compound & space group & method & result & measured \\
\hline
SrTcO₄ & I4₁/a, tetragonal & GGA-PBE & maximum local magnetic moment 0.38 μ_B; saturation magnetic polarisation Js 0.00 T; magnitude of the spin polarization at the Fermi level 0.0 %; energy advantage of parallel spin alignment over the best alternative arrangement -6 meV per magnetic atom & - \\
Li₂Mn₂(SO₄)₃ & Fmm2, orthorhombic & r2SCAN+U & maximum local magnetic moment 4.23 μ_B; saturation magnetic polarisation Js 0.00 T; energy advantage of parallel spin alignment over the best alternative arrangement -4 meV per magnetic atom & - \\
potassium chromite (KCrO₂) & Cmcm, orthorhombic & r2SCAN+rVV10 & maximum local magnetic moment 2.17 μ_B; saturation magnetic polarisation Js 0.00 T; energy advantage of parallel spin alignment over the best alternative arrangement -51.2 meV per magnetic atom & - \\
CePt₂Al₂ & P4/nmm, tetragonal & GGA-PBE & maximum local magnetic moment 0.69 μ_B; saturation magnetic polarisation Js 0.00 T; magnitude of the spin polarization at the Fermi level 0.0 %; energy advantage of parallel spin alignment over the best alternative arrangement -3 meV per magnetic atom & - \\
ThNi₃Pt₂ & Amm2, orthorhombic & r²SCAN & maximum local magnetic moment 0.56 μ_B; saturation magnetic polarisation Js 0.17 T; magnitude of the spin polarization at the Fermi level 50 %; energy advantage of parallel spin alignment over the best alternative arrangement 16 meV per magnetic atom & - \\
chromous sulfide (CrS) & P4/nmm, tetragonal & r²SCAN & maximum local magnetic moment 3.20 μ_B; saturation magnetic polarisation Js 0.00 T; energy advantage of parallel spin alignment over the best alternative arrangement -204.2 meV per magnetic atom & CrS (C2/c): ordered moment = 3.4 μB (for Cr, 77 K) \\
Mn2HF3 & P21 & r2SCAN+U & maximum local magnetic moment 4.24 μ_B; saturation magnetic polarisation Js 0.00 T; energy advantage of parallel spin alignment over the best alternative arrangement -34 meV per magnetic atom & - \\
Zr₂Al & P6̄m2, hexagonal & r²SCAN & maximum local magnetic moment 0.63 μ_B; saturation magnetic polarisation Js 0.39 T; magnitude of the spin polarization at the Fermi level 10 %; energy advantage of parallel spin alignment over the best alternative arrangement 13.2 meV per magnetic atom & - \\
Gd₂NiIr₃Si₄ & P4̄m2, tetragonal & r²SCAN & maximum local magnetic moment 7.09 μ_B; saturation magnetic polarisation Js 0.00 T; magnitude of the spin polarization at the Fermi level 0.0 %; energy advantage of parallel spin alignment over the best alternative arrangement -9 meV per magnetic atom & - \\
LiCoFeF₆ & P321, trigonal & r2SCAN+U & maximum local magnetic moment 4.08 μ_B; saturation magnetic polarisation Js 0.70 T; energy advantage of parallel spin alignment over the best alternative arrangement -16 meV per magnetic atom & - \\
FeNpO₄ & P2/c, monoclinic & r²SCAN & maximum local magnetic moment 3.80 μ_B; saturation magnetic polarisation Js 0.00 T; energy advantage of parallel spin alignment over the best alternative arrangement -25 meV per magnetic atom & - \\
V₂InN & P6₃/mmc, hexagonal & r²SCAN & maximum local magnetic moment 1.08 μ_B; saturation magnetic polarisation Js 0.00 T; magnitude of the spin polarization at the Fermi level 0.0 %; energy advantage of parallel spin alignment over the best alternative arrangement -68 meV per magnetic atom & - \\